When the ligand transfer Cl* + Sn(acac)2 → acac* + SnCl(acac), which hands acac to a top Mg atom (originally bonded to 5 Cl) on MgCl2(10-14) (1.56 nm² cell) is calculated with rev-vdW-DF2//r2SCAN+rVV10 (remark: not checked against measurements), the adsorption energy before reaction (negative if bound) is -1.58 eV, the reaction energy (from the separated reactants to the separated products) is -0.59 eV, the reaction energy (from the separated reactants to the adsorbed products, before desorption) is -0.99 eV and the desorption energy of the gaseous product is 0.39 eV. We ran HSE06-D3(BJ)//r2SCAN+rVV10 with a ωB97M-V cluster correction on the etch step Cl2(g) → Cl (held as an anion, near the surface but with no covalent bond to it) + Cl (on the site's own Si and its neighbour Ge), with the surface's Si-Ge (the named bond) parted (the first reaction of Cl2 near the Si-Ge dimer bond of (*Ge)(*GeCl)(*Si)SiCl) on Si0.5Ge0.5(100)-2×1 capped with one Cl per dimer atom (1.22 nm² cell) (remark: not checked against measurements; one random arrangement of the alloy) and found that its adsorption energy before reaction (negative if bound) is -0.18 eV and its reaction energy (from the separated reactants to the product) is 0.21 eV. We ran RPBE//r2SCAN+rVV10 on the reaction O-SiH2I* + NH3 → O-SiH2(NH2)* + HI (co-reactant's ligand exchange; following O-H* + SiH2I2 → O-SiH2I* + HI; the grafted Si is bonded to one O of the surface) on α-cristobalite SiO2(101) with 4.9 single silanols per nm² (1.63 nm² cell) (remark: not checked against measurements) and found that its adsorption energy before reaction (negative if bound) is -0.33 eV, its reaction energy (from the separated reactants to the separated products) is 0.12 eV, its reaction energy (from the separated reactants to the adsorbed products, before desorption) is 0.12 eV and its desorption energy of the gaseous product is 0.00 eV. We ran RPBE//r2SCAN+rVV10 on the reaction Si4H10(g) → Si2H5* + Si2H5* (dissociative adsorption) at two bonded surface atoms (bare Si and bare Si) on otherwise H-passivated Si(110) surface (1.25 nm² cell) (remark: not checked against measurements) and found that its adsorption energy before reaction (negative if bound) is 0.38 eV and its reaction energy (from the separated reactants to the product) is -1.20 eV. We ran r2SCAN+rVV10 on the ligand transfer F* + Zn(C2H5)2 → C2H5* + ZnF(C2H5), which hands C2H5 to a top Hf atom (originally bonded to 5 F and 3 O) on fluorinated m-HfO2(-111), F areal density 18.3 × 10¹⁴ cm⁻² (1.31 nm² cell) (remark: not checked against measurements; the starting site has a lower form; the surface is metastable, as it has a lower form) and found that its adsorption energy before reaction (negative if bound) is -0.58 eV, its reaction energy (from the separated reactants to the separated products) is 1.08 eV, its reaction energy (from the separated reactants to the adsorbed products, before desorption) is -0.55 eV and its desorption energy of the gaseous product is 1.62 eV. We ran r2SCAN+rVV10 on the etch step CF4(g) → CF3 (on 1 O and 1 Sr) + F (on 4 Sr and 1 Ti) (CF4 breaking its C-F bond) on clean SrO-terminated (001) surface of tetragonal SrTiO3 (1.21 nm² cell) (remark: not checked against measurements) and found that its adsorption energy before reaction (negative if bound) is -0.30 eV and its reaction energy (from the separated reactants to the product) is -3.35 eV. When the reaction N-H* + SiH2(NEt2)2 → N-SiH(NEt2)2* + H2 (first ligand exchange) on β-Si3N4(0001) with 6.0 NH2 and 6.0 NH per nm² (1.50 nm² cell) is calculated with r2SCAN+rVV10 (remark: not checked against measurements), the adsorption energy before reaction (negative if bound) is -0.72 eV, the reaction energy (from the separated reactants to the separated products) is -0.96 eV, the reaction energy (from the separated reactants to the separated products, at the best site found) is -1.18 eV, the reaction energy (from the separated reactants to the adsorbed products, before desorption) is -1.02 eV and the desorption energy of the gaseous product is 0.06 eV. When the etch step (*Ge)2(*GeH)GeH + HF(g) → (*Ge)2(*GeH)GeF + H2(g) (HF replacing H) on Ge(100)-(2×1), with one H on each dimer atom (1.28 nm² cell) is calculated with HSE06-D3(BJ)//r2SCAN+rVV10 with a CCSD(T) cluster correction (remark: not checked against measurements), the adsorption energy before reaction (negative if bound) is -0.16 eV, the reaction energy (from the separated reactants to the separated products) is -0.22 eV, the reaction energy (from the separated reactants to the adsorbed products, before desorption) is -0.28 eV and the desorption energy of the gaseous product is 0.07 eV. We ran rev-vdW-DF2//r2SCAN+rVV10 on the etch step *Ga + *OH + HF(g) → *Ga-F + H2O(g) (HF turning OH into H2O) on hydroxylated β-Ga2O3(010), with 5.8 terminal OH and 5.8 bridging OH per nm² (1.37 nm² cell) (remark: not checked against measurements) and found that its adsorption energy before reaction (negative if bound) is -0.86 eV, its reaction energy (from the separated reactants to the separated products) is -0.06 eV, its reaction energy (from the separated reactants to the separated products, at the best site found) is -0.39 eV and its reaction energy (from the separated reactants to the adsorbed products, before desorption) is -1.07 eV. When the etch step HBr(g) → Br (on 1 Al) + H (on 1 O) (HBr splitting its H-Br bond, starting over Al and O) on amorphous Al2O3 slab carrying 7.2 F atoms per nm² of surface (1.11 nm² cell) is calculated with r2SCAN+rVV10 (remark: not checked against measurements; one patch of a glass that a learned potential made; the surface is metastable, as it has a lower form), the adsorption energy before reaction (negative if bound) is -0.64 eV. When the reaction GeH4(g) → GeH3* + H* (dissociative adsorption; GeH3 goes to the C atom and H to the Si atom) at the two atoms of one dimer (bare Si and bare C) on clean (001) surface of silicon with 2×1 periodicity (2.36 nm² cell) is calculated with HSE06-D3(BJ)//r2SCAN+rVV10 (remark: not checked against measurements), the adsorption energy before reaction (negative if bound) is -0.54 eV, the reaction energy (from the separated reactants to the product) is -2.25 eV and the reaction energy (from the separated reactants to the product, at the best site found) is -2.69 eV. When the reaction Si2H6(g) → Si2H5* + H* (dissociative adsorption; Si2H5 goes to the Sb atom and H to the Si atom) at the two atoms of one dimer (bare Si and bare Sb) on clean (001) surface of silicon with 2×1 periodicity (2.36 nm² cell) is calculated with RPBE//r2SCAN+rVV10 (remark: not checked against measurements), the adsorption energy before reaction (negative if bound) is 0.14 eV and the reaction energy (from the separated reactants to the product, at the best site found) is -0.26 eV. We ran RPBE//r2SCAN+rVV10 on the reaction PH3(g) → PH2* + H* (dissociative adsorption) at the two atoms of one dimer (bare Si and bare Si) on clean Si0.25Ge0.75(001)-(2×1) surface (2.51 nm² cell) (remark: not checked against measurements; one random arrangement of the alloy) and found that its adsorption energy before reaction (negative if bound) is -0.66 eV and its reaction energy (from the separated reactants to the product) is -1.67 eV. We ran rev-vdW-DF2//r2SCAN+rVV10 on the etch step CH3F(g) → CH3 (on 1 Ir) + F (on 1 Ir) (CH3F breaking its C-F bond) on clean Ir(111) (1.02 nm² cell) (remark: not checked against measurements) and found that its adsorption energy before reaction (negative if bound) is -0.20 eV and its reaction energy (from the separated reactants to the product) is -0.54 eV. We ran rev-vdW-DF2//r2SCAN+rVV10 on the reaction Zn(CH3)2(g) → ZnCH3* + CH3* (dissociative adsorption; ZnCH3 goes to the As atom and CH3 to the Al atom) at two bonded surface atoms (bare Al and bare As) on clean AlAs (110) facet (1.36 nm² cell) (remark: not checked against measurements) and found that its adsorption energy before reaction (negative if bound) is -1.00 eV and its reaction energy (from the separated reactants to the product) is -1.30 eV. When the reaction (O)2Zr(NMe2)2* + H2O → (O)2Zr(NMe2)(OH)* + HNMe2 (co-reactant's ligand exchange; following O-H* + Zr(NMe2)4 → O-Zr(NMe2)3* + HNMe2 and then O-H* + O-Zr(NMe2)3* → (O)2Zr(NMe2)2* + HNMe2; the grafted Zr is bonded to four O of the surface) on hydroxylated monoclinic ZrO2(-111) with 4.5×10¹⁴ cm⁻² bridging OH groups (1.33 nm² cell) is calculated with r2SCAN+rVV10 (remark: not checked against measurements), the adsorption energy before reaction (negative if bound) is -1.45 eV, the reaction energy (from the separated reactants to the separated products) is -0.01 eV, the reaction energy (from the separated reactants to the separated products, at the best site found) is -0.79 eV, the reaction energy (from the separated reactants to the adsorbed products, before desorption) is -1.45 eV and the desorption energy of the gaseous product is 1.45 eV. We ran RPBE//r2SCAN+rVV10 on the etch step Br2(g) → Br (on 1 Al and 1 N) + Br (on 1 Al) (Br2 breaking its Br-Br bond) on bare (10-10) surface of AlN (0.93 nm² cell) (remark: not checked against measurements) and found that its adsorption energy before reaction (negative if bound) is -0.94 eV and its reaction energy (from the separated reactants to the product) is -1.70 eV.